We ran DFT (r2SCAN) on Pt<sub>6</sub>LaB<sub>2</sub> (R-3m, no. 166) and found that its ⟨γ⟩_Wulff is 1.471 J/m2, its relative area of the most exposed facet family in the Wulff construction is 31 %, its flatness of the crystal's equilibrium form is 1.11, its elongation ratio of the Wulff shape is 1, its ECS sphericity is 0.95 and its energy of formation for a particle 5 nanometres in size is -0.549 eV atom⁻¹. When a RuMo<sub>2</sub>Nb<sub>3</sub>(110) slab (P4/mmm, no. 123) is calculated with DFT (r2SCAN), the work function Φ is 4.49 eV. When a ZnPdSr<sub>2</sub>(001) slab (Amm2, no. 38) is calculated with r²SCAN+rVV10, the surface energy γ is 0.47 J/m2. When NbZrN (P4/nmm, no. 129) is calculated with DFT (r2SCAN), the formation energy from the elements is -1.26 eV atom⁻¹. When a Sn<sub>2</sub>Al<sub>2</sub>Ba<sub>3</sub>(001) slab (Immm, no. 71) is calculated with DFT-PBEsol, the work function Φ is 1.95 eV. When a PdMnGe(20-21) slab (P-62m, no. 189) is calculated with DFT (r2SCAN), the surface energy γ is 1.12 J/m2. When an AgLa<sub>3</sub>SiS<sub>7</sub>(10-10) slab (P6<sub>3</sub>, no. 173) is calculated with HSE06, as a correction to r²SCAN+rVV10, the HSE06 E<sub>vac</sub> − E<sub>VBM</sub> at the most stable surface is 6.25 eV and the HSE06 electron affinity is 3.48 eV. We ran r²SCAN+rVV10 on Al<sub>2</sub>Ge<sub>2</sub>O<sub>7</sub> (C2/c, no. 15) and found that its electron effective mass is 0.41 m0.